Compound & Case & Functional & Remark & Result \\
\hline
dried non-crystalline SiO$_{2}$ featuring exposed, strained Si sites and free OH groups at an areal density of 1.4 nm⁻² & reaction Ru(EtCp)2 → RuC14H17* + H* (Ru(EtCp)2 = bis(ethylcyclopentadienyl)ruthenium) at a full inhibitor layer of aniline (bound by aniline → C6H6N* + H*; 1.4 per nm²), simulation cell cross-section 1.45 nm² & HSE06-D3(BJ)//r2SCAN+rVV10 & not checked against measurements; one patch of a glass that a learned potential made; the slab has a lower form & apparent barrier (transition state vs. separated reactants) 1.46 eV; activation barrier from the adsorbed state 2.51 eV; reaction energy before product desorption, relative to the separated reactants 0.30 eV \\
bare W(110) & reaction [C8H17S]* + HfCp(NMe2)3 → NMe2* + [C8H17S]Hf(C5H5)(NMe2)2 (HfCp(NMe2)3 = (cyclopentadienyl)tris(dimethylamido)hafnium) at a full inhibitor layer of 1-octanethiol (bound by OctSH → C8H17S* + ½ H2; 6.1 per nm²), less one molecule per cell,, 1.48 nm² cell & rev-vdW-DF2//r2SCAN+rVV10 & not checked against measurements; an inhibitor lifts off the surface, over an unknown barrier; from a constrained structure, not a true saddle & apparent barrier (transition state vs. separated reactants) 6.34 eV; activation barrier from the adsorbed state 6.87 eV \\
amorphous HfO2 with 6.7 OH per nm² & reaction O-[C2H6ClSi]* + HfCl4 → O-HfCl3* + [C2H6ClSi]Cl at a full inhibitor layer of dichlorodimethylsilane (bound by SiMe2Cl2 + H* → SiC2H6Cl* + HCl; 3.3 per nm²), less one molecule per cell,, 1.19 nm² cell & HSE06-D3(BJ)//r2SCAN+rVV10 & not checked against measurements; an unconfirmed saddle; one patch of a glass that a learned potential made & apparent barrier (transition state vs. separated reactants) 0.56 eV; activation barrier from the adsorbed state 1.89 eV \\
Si(110), with one H on each top Si atom & reaction Si-H* + MoOCl4 → Si-Cl* + MoHOCl3, 1.25 nm² cell & optB88-vdW//r2SCAN+rVV10 & r2SCAN+rVV10 missed its lab check on barriers; the path was followed in a higher electronic state & apparent barrier (transition state vs. separated reactants) 0.60 eV \\
clean TiN(100) surface & reaction Mo(cht)(CO)3 → C10H7MoO3* + H* (by C-H scission, on the surface's metal atoms; Mo(cht)(CO)3 = tricarbonyl(cycloheptatriene)molybdenum) at a full inhibitor layer of trimethoxy(propyl)silane (bound by Si(nPr)(OMe)3 → SiC5H13O2* + CH3O*; 1.7 per nm²), less one molecule per cell,, simulation cell cross-section 1.78 nm² & rev-vdW-DF2//r2SCAN+rVV10 & not checked against measurements; from a constrained structure, not a true saddle & apparent barrier (transition state vs. separated reactants) 0.26 eV; activation barrier from the adsorbed state 1.66 eV; transition-state energy difference between the inhibited and uninhibited surfaces (inhibited − uninhibited, each at its best site) 0.43 eV \\
amorphous Si$_{3}$N$_{4}$ with surface densities of 4.3 NH$_{2}$ and 4.3 NH per nm² & reaction [C8H17O3P]H* + HfCp(NMe2)3 → [C8H17O3P]Hf(C5H5)(NMe2)2* + HNMe2 (HfCp(NMe2)3 = (cyclopentadienyl)tris(dimethylamido)hafnium) at a full inhibitor layer of octylphosphonic acid (bound by OctPO3H2 + NH2* → PC8H18O3* + NH3; 4.3 per nm²), simulation cell cross-section 1.16 nm² & rev-vdW-DF2//r2SCAN+rVV10 & not checked against measurements; from a constrained structure, not a true saddle; its edge-sharing tetrahedra may be unusually reactive; one patch of a glass that a learned potential made; the slab has a lower form & apparent barrier (transition state vs. separated reactants) 5.54 eV; activation barrier from the adsorbed state 6.09 eV \\
amorphous Al$_{2}$O$_{3}$ with a surface F density of 7.2 nm⁻² & reaction HfCl4 → HfCl3* + Cl* at a full inhibitor layer of aniline (bound by aniline → aniline*; 0.9 per nm²), simulation cell cross-section 1.11 nm² & r2SCAN+rVV10 & not checked against measurements; one patch of a glass that a learned potential made; the slab has a lower form & apparent barrier (transition state vs. separated reactants) -1.21 eV; activation barrier from the adsorbed state 0.23 eV; transition-state energy difference between the inhibited and uninhibited surfaces (inhibited − uninhibited, each at its best site) 0.20 eV \\
clean Ru(0001) surface & reaction [C9H22NO3Si]* + Ru(tmm)(CO)3 → [C9H22NO3Si]Ru(tmm)(CO)2* + CO (Ru(tmm)(CO)3 = tricarbonyl(trimethylenemethane)ruthenium) at a full inhibitor layer of (3-aminopropyl)triethoxysilane (bound by APTES → SiC9H22NO3* + ½ H2; 1.3 per nm²), simulation cell cross-section 1.57 nm² & r2SCAN+rVV10 & not checked against measurements; from a constrained structure, not a true saddle & apparent barrier (transition state vs. separated reactants) 1.84 eV; activation barrier from the adsorbed state 2.45 eV \\
clean Cu(110) surface & reaction Ru(tmm)(CO)3 → Ru(CO)3* + tmm* (Ru(tmm)(CO)3 = tricarbonyl(trimethylenemethane)ruthenium) at a full inhibitor layer of (dimethylamino)trimethylsilane (bound by SiMe3(NMe2) → SiC5H14N* + ½ H2; 1.9 per nm²), less one molecule per cell,, simulation cell cross-section 1.08 nm² & optB88-vdW//r2SCAN+rVV10 & not checked against measurements; from a constrained structure, not a true saddle & apparent barrier (transition state vs. separated reactants) -0.68 eV; activation barrier from the adsorbed state 0.78 eV; transition-state energy difference between the inhibited and uninhibited surfaces (inhibited − uninhibited, each at its best site) 1.09 eV \\
ZnO(0001) (wurtzite, hydroxylated, bridging OH 5.6/nm²) & reaction [C6H5N]H* + Ru(EtCp)2 → [C6H5N]Ru(EtCp)* + EtCpH (Ru(EtCp)2 = bis(ethylcyclopentadienyl)ruthenium) at a full inhibitor layer of aniline (bound by aniline + OH* → C6H6N* + H2O; 4.9 per nm²), less one molecule per cell,, simulation cell cross-section 1.44 nm² & HSE06-D3(BJ)//r2SCAN+rVV10 & not checked against measurements; from a constrained structure, not a true saddle; the polar slab has an unscreened field & apparent barrier (transition state vs. separated reactants) 6.35 eV; activation barrier from the adsorbed state 7.11 eV \\
bare cubic TaN(100), distorted & reaction Ta(NMe2)5 → Ta(NMe2)4* + NMe2* (Ta(NMe2)5 = pentakis(dimethylamido)tantalum) at a full inhibitor layer of bis(dimethylamino)dimethylsilane (bound by SiMe2(NMe2)2 → SiC4H12N* + C2H6N*; 1.3 per nm²), less one molecule per cell,, simulation cell cross-section 1.54 nm² & optB88-vdW//r2SCAN+rVV10 & not checked against measurements; from a constrained structure, not a true saddle; its electronic state is in doubt; the ideal slab's distortion is peculiar to this cell & apparent barrier (transition state vs. separated reactants) -1.75 eV; activation barrier from the adsorbed state 0.08 eV; transition-state energy difference between the inhibited and uninhibited surfaces (inhibited − uninhibited, each at its best site) 0.59 eV \\
hydroxylated (0001) face of hexagonal La$_{2}$O$_{3}$ at an areal OH density of 10.0 nm⁻² & reaction [C4H9S]* + Ru(tmm)(CO)3 → [C4H9S]Ru(tmm)(CO)2* + CO (Ru(tmm)(CO)3 = tricarbonyl(trimethylenemethane)ruthenium) at a full inhibitor layer of butanethiol (bound by BuSH + OH* → C4H9S* + H2O; 5.8 per nm²), less one molecule per cell,, simulation cell cross-section 1.20 nm² & rev-vdW-DF2//r2SCAN+rVV10 & not checked against measurements; a higher saddle may lie on the way; a spectator ligand has slipped on or left its metal; an unconfirmed saddle; other bonds change too; the slab has a lower form; the surface has many forms, and lower ones may exist & apparent barrier (transition state vs. separated reactants) 2.92 eV; activation barrier from the adsorbed state 3.50 eV \\
pristine NiSi(010) in the Pnma setting, where b is the smallest lattice parameter & reaction Hf(NMe2)4 → C8H23HfN4* + H* (by C-H scission; Hf(NMe2)4 = tetrakis(dimethylamido)hafnium) at a full inhibitor layer of aniline (bound by aniline → C6H6N* + H*; 2.7 per nm²), less one molecule per cell,, simulation cell cross-section 1.13 nm² & r2SCAN+rVV10 & not checked against measurements; an unconfirmed saddle; the slab has a lower form & apparent barrier (transition state vs. separated reactants) -0.03 eV; activation barrier from the adsorbed state 1.13 eV; transition-state energy difference between the inhibited and uninhibited surfaces (inhibited − uninhibited, each at its best site) 2.40 eV \\
Mo(110), with half a layer of O in threefold hollows (2×1) & reaction Ru(EtCp)2 → C14H17Ru* + H* (by C-H scission, on the surface's metal atoms; Ru(EtCp)2 = bis(ethylcyclopentadienyl)ruthenium) at a full inhibitor layer of butanethiol (bound by BuSH → C4H9S* + ½ H2; 5.0 per nm²), 1.82 nm² cell & optB88-vdW//r2SCAN+rVV10 & not checked against measurements; a structure isn't fully relaxed; from a constrained structure, not a true saddle & apparent barrier (transition state vs. separated reactants) 3.16 eV; activation barrier from the adsorbed state 4.19 eV; transition-state energy difference between the inhibited and uninhibited surfaces (inhibited − uninhibited, each at its best site) 3.54 eV \\
non-crystalline RuO$_{2}$ skin on Ru(0001) carrying 3.8 OH groups per nm² (native oxide of ruthenium, modelled) & reaction Ru(tmm)(CO)3 → Ru(tmm)(CO)2* + CO (Ru(tmm)(CO)3 = tricarbonyl(trimethylenemethane)ruthenium) at a full inhibitor layer of pyridine (bound by pyridine → pyridine*; 1.9 per nm²), simulation cell cross-section 1.57 nm² & r2SCAN+rVV10 & not checked against measurements; from a constrained structure, not a true saddle; one patch of a glass that a learned potential made; the reference layer relaxed to a lower form; the true top may be higher & apparent barrier (transition state vs. separated reactants) 0.41 eV; activation barrier from the adsorbed state 1.49 eV; transition-state energy difference between the inhibited and uninhibited surfaces (inhibited − uninhibited, each at its best site) 0.09 eV \\
clean Pt(111) surface & reaction MoCl5 → MoCl4* + Cl* at a full inhibitor layer of butylphosphonic acid (bound by BuPO3H2 → PC4H10O3* + ½ H2; 4.8 per nm²), simulation cell cross-section 1.67 nm² & optB88-vdW//r2SCAN+rVV10 & not checked against measurements; the inhibitors move aside, over an unknown barrier; the top may be a constrained point on the way into the layer & apparent barrier (transition state vs. separated reactants) 1.56 eV; transition-state energy difference between the inhibited and uninhibited surfaces (inhibited − uninhibited, each at its best site) 3.90 eV \\
clean (001) surface of C54-type TiSi$_{2}$ & reaction Ru(PhEt)(Et-chd) → Ru(PhEt)* + Et-chd* (with further changes of bonds; Ru(PhEt)(Et-chd) = (1-ethyl-1,4-cyclohexadiene)(ethylbenzene)ruthenium), simulation cell cross-section 1.57 nm² & RPBE//r2SCAN+rVV10 & r2SCAN+rVV10 missed its lab check on barriers; a higher saddle may lie on the way; crowded by its periodic images; other bonds change too; the saddle may be that of another motion; the slab has a lower form & apparent barrier (transition state vs. separated reactants) 0.14 eV \\
Si$_{0.5}$Ge$_{0.5}$(100) whose mixed Si-Ge dimers bear OH on Si and H on Ge, on alternating sides of the row & reaction O-[C3H9Si]* + MoO2Cl2 → O-MoOCl2(O[C3H9Si])* at a full inhibitor layer of (dimethylamino)trimethylsilane (bound by SiMe3(NMe2) + H* → SiC3H9* + C2H7N; 3.3 per nm²), less one molecule per cell,, simulation cell cross-section 1.22 nm² & optB88-vdW//r2SCAN+rVV10 & not checked against measurements; one random arrangement of the alloy & apparent barrier (transition state vs. separated reactants) 0.80 eV; activation barrier from the adsorbed state 1.68 eV; reaction energy before product desorption, relative to the separated reactants -0.43 eV \\
amorphous MoO3 with 4.1 OH per nm² (a model of molybdenum's native oxide), carrying the product of Mo(cht)(CO)3 → Mo(cht)(CO)2* + CO & reaction Mo(cht)(CO)2* + H2 → Mo(cht)(CO)(H2)* + CO, simulation cell cross-section 1.46 nm² & r2SCAN+rVV10 & not checked against measurements; from a constrained structure, not a true saddle; one patch of a glass that a learned potential made; the precursor's own reaction is doubtful & apparent barrier (transition state vs. separated reactants) 0.55 eV \\
bare Rh(111) & reaction [C4H9S]* + Ru(EtCp)2 → EtCp* + [C4H9S]Ru(EtCp) (Ru(EtCp)2 = bis(ethylcyclopentadienyl)ruthenium) at a full inhibitor layer of butanethiol (bound by BuSH → C4H9S* + ½ H2; 7.0 per nm²), 0.99 nm² cell & rev-vdW-DF2//r2SCAN+rVV10 & not checked against measurements; a structure isn't fully relaxed; a surface atom is drawn up, over an unknown barrier; an inhibitor lifts off the surface, over an unknown barrier; from a constrained structure, not a true saddle; its electronic state is in doubt; r2SCAN+rVV10's magnetism here may be an artefact & apparent barrier (transition state vs. separated reactants) 4.52 eV; activation barrier from the adsorbed state 5.05 eV \\
NH$_{2}$/OH/NH-terminated amorphous Si$_{2}$N$_{2}$O (1.7, 3.4 and 3.4 groups/nm², respectively) & reaction O-H* + Ru(EtCp)2 → O-Ru(EtCp)* + EtCpH (Ru(EtCp)2 = bis(ethylcyclopentadienyl)ruthenium) at a full inhibitor layer of (dimethylamino)trimethylsilane (bound by SiMe3(NMe2) + H* → SiC3H9* + C2H7N; 2.5 per nm²), less one molecule per cell,, simulation cell cross-section 1.18 nm² & optB88-vdW//r2SCAN+rVV10 & not checked against measurements; its edge-sharing tetrahedra may be unusually reactive; one patch of a glass that a learned potential made; the slab has a lower form & apparent barrier (transition state vs. separated reactants) 1.58 eV; activation barrier from the adsorbed state 2.56 eV; transition-state energy difference between the inhibited and uninhibited surfaces (inhibited − uninhibited, each at its best site) 0.74 eV; reaction energy before product desorption, relative to the separated reactants 1.03 eV; reaction energy from the separated reactants to the separated products 1.80 eV \\
wz-CoO(0001) with 5.7 bridging OH nm⁻², as a model of the native oxide on cobalt & reaction Ru(tmm)(CO)3 → Ru(tmm)(CO)2* + CO (Ru(tmm)(CO)3 = tricarbonyl(trimethylenemethane)ruthenium) at a full inhibitor layer of ethanol (bound by EtOH + OH* → C2H5O* + H2O; 5.7 per nm²), simulation cell cross-section 1.40 nm² & HSE06-D3(BJ)//r2SCAN+rVV10 & not checked against measurements; from a constrained structure, not a true saddle; the inhibitors move aside, over an unknown barrier & apparent barrier (transition state vs. separated reactants) 5.12 eV; activation barrier from the adsorbed state 5.48 eV; transition-state energy difference between the inhibited and uninhibited surfaces (inhibited − uninhibited, each at its best site) 3.93 eV \\
amorphous InGaZnO4 with 6.9 OH per nm² & reaction Ru(tmm)(CO)3 → Ru(tmm)(CO)2* + CO (Ru(tmm)(CO)3 = tricarbonyl(trimethylenemethane)ruthenium) at a full inhibitor layer of aniline (bound by aniline + OH* → C6H6N* + H2O; 4.3 per nm²), 1.16 nm² cell & r2SCAN+rVV10 & not checked against measurements; from a constrained structure, not a true saddle; one patch of a glass that a learned potential made; the slab has a lower form & apparent barrier (transition state vs. separated reactants) 4.12 eV; activation barrier from the adsorbed state 4.71 eV; transition-state energy difference between the inhibited and uninhibited surfaces (inhibited − uninhibited, each at its best site) 3.46 eV \\
clean TiC(100) surface & reaction Ru(tmm)(CO)3 → Ru(tmm)(CO)2* + CO* (Ru(tmm)(CO)3 = tricarbonyl(trimethylenemethane)ruthenium) at a full inhibitor layer of butanethiol (bound by BuSH → C4H9S* + H*; 2.5 per nm²), less one molecule per cell,, simulation cell cross-section 1.21 nm² & optB88-vdW//r2SCAN+rVV10 & not checked against measurements & apparent barrier (transition state vs. separated reactants) -0.54 eV; activation barrier from the adsorbed state 0.96 eV; transition-state energy difference between the inhibited and uninhibited surfaces (inhibited − uninhibited, each at its best site) -0.08 eV; reaction energy before product desorption, relative to the separated reactants -0.53 eV \\
amorphous WO3 with 4.1 OH per nm² (a model of tungsten's native oxide), carrying the product of Mo(C6H6)2 → Mo(C6H6)* + C6H6 & reaction Mo(C6H6)* + H2 → Mo(H2)* + C6H6, simulation cell cross-section 1.46 nm² & HSE06-D3(BJ)//r2SCAN+rVV10 & not checked against measurements; a lower path may exist; one patch of a glass that a learned potential made; the precursor's own reaction is doubtful; the products lie above the transition state; the reference surface relaxed to a lower form & apparent barrier (transition state vs. separated reactants) 0.68 eV \\